When FePtTe₄ (P2/m, monoclinic) is calculated with TM, the density of states N(E) averaged over approximately EF ± 0.4 eV is 0.646 states/eV per atom, the electron spin polarization in an energy window around EF is -38.52 % and the largest on-site spin moment is 0.786 μ_B.

When CaPb4Te2Se3 (Cm) is calculated with r2SCAN meta-GGA, the computed energy band gap is 1.27 eV.

We ran WC on SrCaSnO₄ (Cmcm, orthorhombic) (remark: doubtful) and found that its reciprocal of the direction-averaged inverse hole effective mass is 1.276 m_e.

When ordered In₀.₂₅Ga₀.₇₅P (Pm3̄m, cubic) is calculated with GGA-PBEsol, the formation energy is -0.02 eV atom⁻¹.

When a (010) slab of La₂CoAg (P2₁/m, monoclinic) (6.7 Å slab) is calculated with HSE06 hybrid DFT, the density of states N(E) averaged over approximately EF ± 0.2 eV is 0.515 states/eV per atom.

We ran DFT-LDA on a (010) slab of IrPTe (Pca2₁, orthorhombic) (18.2 Å slab) and found that its ionization energy is 5.22 eV.

When a (100) slab of ordered PbSe₀.₅Te₀.₅ (P4/nmm, tetragonal) (8.9 Å slab) is calculated with HSE06 hybrid DFT, the electron affinity is 3.55 eV.

We ran PET-OMat-S (machine-learned potential) on Hf₄Ni₄Bi₃Sb (Fmm2, orthorhombic) (remark: doubtful: it includes the strain energy of another functional's geometry) and found that its formation energy is -0.39 eV atom⁻¹.

We ran r2SCAN meta-GGA on a neutral Lu vacancy in LuScZrO5 (Cmc21) (32-atom cell, from the pure elements) and found that its defect formation energy is 14.35 eV.

We ran HSE06 hybrid DFT on Ni₆HfGe₄ (P6̄m2, hexagonal) and found that its density of states N(E) averaged over approximately EF ± 0.4 eV is 0.354 states/eV per atom.

We ran r2SCAN meta-GGA on Y₅AgZn₂ (Fmmm, orthorhombic) and found that its density of states N(E) averaged over approximately EF ± 0.4 eV is 1.041 states/eV per atom.

We ran optB88-vdW on a (110) slab of Fe₃Al₂B₂ (Cmmm, orthorhombic) (8.5 Å slab) (remark: doubtful: it includes the strain energy of another functional's geometry) and found that its surface energy is 2.95 J/m^2.

When the (100) surface of Fe3S (I-4) (8.9 Å film) is calculated with PET-OMat-S (machine-learned potential), the surface energy is 1.02 J/m^2.

We ran r2SCAN meta-GGA on Sb on the Ge site (Sb(Ge)) in Na₂TiGeO₅ (P4/nmm, tetragonal) (1 out of 4) and found that its net spin magnetisation per cell is 1 μ_B and its largest on-site spin moment is 0.127 μ_B.

When Ba₃TiFe₂O₉ (P3̄m1, trigonal) is calculated with PBEsol+SOC (remark: doubtful: the moment doesn't fit the electron count, so bands are partly filled on this k-mesh), the largest on-site spin moment is 3.025 μ_B and the maximum on-site orbital magnetic moment (absolute value) is 0.019 μ_B.

We ran SevenNet-0 (machine-learned potential) on a neutral Sn vacancy (next to 2 Au, 3 Cu, 1 In and 3 Sn) in Au2Cu3InSn6 (Cm) (36-atom cell, from the pure elements) and found that its defect formation energy is 0.08 eV.

When C on the N site (C(N)) (next to 3 Nb and 3 Ta) in TaNbVN₃ (P3m1, trigonal) (with 16.7% carbon) is calculated with r2SCAN meta-GGA, the density of states N(E) averaged over approximately EF ± 0.4 eV is 0.313 states/eV per atom.

When Ca₂In₂S₅ (P3̄m1, trigonal) is calculated with PET-OMAD-S+D3(BJ) (machine-learned potential), the formation energy is -1.39 eV atom⁻¹.

When Ta on the Mo site (Ta(Mo)) (site 1 of 2) in ordered NbW₀.₂₅Mo₀.₇₅ (P4/mmm, tetragonal) (1 out of 12) is calculated with HSE06 hybrid DFT, the substitution energy E_sub is 0.32 eV.

We ran r2SCAN meta-GGA on a (101̄0) slab of BaY₂S₃ (P3̄m1, trigonal) (6.9 Å slab) and found that its density of states N(E) averaged over approximately EF ± 0.2 eV is 0.594 states/eV per atom.

When ScIn₂Se₄ (R3̄m, rhombohedral) is calculated with DFT-LDA, the computed energy band gap is 0.00 eV.

We ran r²SCAN0 on Sr2ZnTe2F2 (P-4m2) and found that its computed largest energy gap near the Fermi level is 3.683 eV and its computed energy separation between the highest filled and lowest empty states is 3.683 eV.

We ran GGA-PBEsol on Ga₄Al₂As₅P (C222, orthorhombic) and found that its V/N is 22.3 Å³ per atom.

When the (100) surface of Mg2InBi (Pmmn) (8.0 Å film) is calculated with rev-vdW-DF2 (remark: doubtful), the density of states N(E) averaged over approximately EF ± 0.2 eV is 0.416 states/eV per atom.